First-principles data

InTiO3 (R3c) by DFT (PBE) -> magnetization M 0.14 μB/atom
KNi2S2 (I4/mmm), (101) surface, 11.0 Å film by r2SCAN meta-GGA -> magnetization M 0.39 μB/atom
CuAgCo(110) slab (I4mm), 9.2-Å-thick slab by PW91 -> magnetization M 0.56 μB/atom
AlPt, (001) thin film, thickness ≈ 7 Å, Ni substituted for the outermost Al by DFT (PBEsol) -> magnetization M 0.04 μB/atom
TiWO4(100) slab (Imm2), 6.0-Å-thick slab by r2SCAN meta-GGA -> magnetization M 0.11 μB/atom
MnP(001) slab (Pnma), 8.7-Å-thick slab by DFT (PBEsol) -> magnetization M 0.79 μB/atom
Ni2Mn, (110) thin film, thickness ≈ 8 Å, Li substituted for the outermost Ni by DFT (PBE) -> magnetization M 1.39 μB/atom
Co (Fm-3m), (311) surface, 10.4 Å film by DFT-LDA -> magnetization M 1.68 μB/atom
NiClBr (R3m), freestanding sheet, 1 layer thick by HSE06 hybrid DFT -> magnetization M 0.67 μB/atom
Ni6Pt(100) slab (C2/m), 14.9-Å-thick slab by DFT-LDA -> magnetization M 0.60 μB/atom
FeCo6 (R-3m) by DFT (PBEsol) -> magnetization M 1.71 μB/atom
NiPd3(001) slab (C2/c), 4.4-Å-thick slab by r2SCAN meta-GGA -> magnetization M 0.49 μB/atom
SrCo2As2 (I4/mmm), (101) surface, 3.8 Å film by vdW-DF-cx -> magnetization M 0.37 μB/atom
Pd4NiCo2Fe (Pm) by vdW-DF-cx -> magnetization M 1.06 μB/atom
Cu2Ni, (010) thin film, thickness ≈ 11 Å, Fe substituted for the outermost Cu by DFT (PBEsol) (remark: doubtful) -> magnetization M 0.77 μB/atom
Bi2FeRuO6 (R3) by DFT (PBEsol) -> magnetization M 0.40 μB/atom
bcc Fe(001) slab (Im-3m), 21.3-Å-thick slab by PBE+rVV10L -> magnetization M 2.37 μB/atom
NiCo2FeB2(110) slab (Fmm2), 7.2-Å-thick slab by optB86b-vdW -> magnetization M 0.73 μB/atom
NbTaC, (11-20) thin film, thickness ≈ 9 Å, V substituted for the outermost Ta by r2SCAN meta-GGA -> magnetization M 0.19 μB/atom
PdCo (Pmmn) by optB88-vdW -> magnetization M 1.04 μB/atom; vs measured: PdCo (phase not stated): saturation moment per atom 1.16 μB
Fe2CoNi (P4/mmm) by AM05 (remark: doubtful: the cell's symmetry or starting geometry may have kept it from a lower structure) -> magnetization M 1.94 μB/atom
Fe2CoPd (P4/mmm), (110) surface, 7.8 Å film by DFT (PBE) -> magnetization M 2.00 μB/atom
FeCo(010) slab (Cmme), 4.0-Å-thick slab by DFT (PBE) -> magnetization M 2.27 μB/atom
SnVS4 (C2/m), freestanding sheet, 1 layer thick by PBE+D3(BJ) -> magnetization M 0.13 μB/atom
MnS2 (Pa-3) by r2SCAN meta-GGA -> magnetization M 0.33 μB/atom
CrI3 (P3112), freestanding sheet, 1 layer thick by PBE+D3(BJ) -> magnetization M 0.75 μB/atom
D019 GaFe3 (P63/mmc) by DFT (PBE) -> magnetization M 1.58 μB/atom
FeLiO2(001) slab (I41/amd), 8.1-Å-thick slab by DFT (PBEsol) -> magnetization M 0.91 μB/atom
HoS (Fm-3m) by HSE06 hybrid DFT -> magnetization M 1.98 μB/atom
InCuAuCo(110) slab (F-43m), 6.4-Å-thick slab by PW91 (remark: doubtful) -> magnetization M 0.32 μB/atom
β-FeB(001) slab (Pnma), 4.0-Å-thick slab by DFT (PBE) -> magnetization M 0.99 μB/atom
CoAgAl2, (110) film, about 8 Å thick (on the ordered crystal's own axes) by WC -> magnetization M 0.02 μB/atom